DFT results

ZrVAs (zirconium vanadium arsenide) (Fmmm, no. 69) by DFT-LDA => computed energy gap 0.00 eV
Zn₃BiClI₂ (Pm, no. 6) by B1WC => computed smallest direct gap 0.918 eV
ZrNi₄Cu intermetallic (F4̄3m, no. 216) by DFT (PBEsol) => minimum optical phonon frequency ω_min at the Γ point (imaginary modes negative) 116.8 cm^-1, electron mean free path λ (300 K) 8.199 nm
Zr₄RuPd intermetallic (P4/mmm, no. 123) by SevenNet-0 (machine-learned potential) => minimum optical phonon frequency ω_min at the Γ point (imaginary modes negative) 29.95 cm^-1
BaCu2AsP (I4mm) by PET-OMAD-S (machine-learned potential) => B0 56 GPa
HfWZn₄ intermetallic (F4̄3m, no. 216) by r2SCAN meta-GGA => cell volume per atom 14.7 A^3/atom
Al₅N₂As₃ (Imm2, no. 44) by MS2 (remark: doubtful: it includes the strain energy of another functional's geometry) => E_f -0.72 eV atom⁻¹
TaRh₂Ga intermetallic (P4/mmm, no. 123) by PBEsol+DMFT => computed energy gap 0.00 eV